At the LAK ΔSCF on r²SCAN geometries level, an O atom (neighbours Ga at 1.82 Å (which has 4 O), Zn at 1.91 Å (4 O), Zn at 2.01 Å (4 O); 3.04 Å from the defect) at an O vacancy holding one H (charge +1; as H on metal; the missing O was bonded to 1 Ga and 3 Zn; nearest metals Zn at 1.8 Å, Zn at 1.9 Å, Zn at 2.6 Å, Ga at 3.0 Å and In at 3.4 Å) in InGaZnO4 in the amorphous phase (remark: not checked against measurements; a learned potential made the glass; without the cell's charged background, about 0.2 eV higher per unit of positive charge) shows an O 1s XPS binding energy shift vs. the mean over O atoms in the defect-free film of -0.40 eV.